{"compound": "Ru3Ga4", "space_group": "C2/m", "system": "(100) biaxial strain, ε = +1%", "method": "PBEsol", "electronic DOS in a window of about ±0.2 eV centered on the Fermi energy [states/eV per atom]": 0.751, "E_strain [meV per atom]": 1.323, "average in-plane normal stress (+ tensile, − compressive) [GPa]": 1.166}
{"compound": "Pt2Pd2GeSi3", "space_group": "Pm", "system": "external pressure of 5 GPa", "method": "LDA", "electronic DOS in a window of about ±0.2 eV centered on the Fermi energy [states/eV per atom]": 0.248}
{"compound": "rock-salt YSb", "space_group": "Fm-3m", "method": "r²SCAN+SOC", "electronic DOS in a window of about ±0.2 eV centered on the Fermi energy [states/eV per atom]": 0.111, "G_H [GPa]": 39.98, "Hill Young's modulus E_H [GPa]": 99.19, "elastic tensor component C11 [GPa]": 151.6, "elastic tensor component C12 [GPa]": 19.77, "elastic tensor component C44 [GPa]": 28.26}
{"compound": "Pt2GeSi", "space_group": "Pmc21", "system": "(001) biaxial strain, ε = -1.5%", "method": "PW91", "electronic DOS in a window of about ±0.2 eV centered on the Fermi energy [states/eV per atom]": 0.239}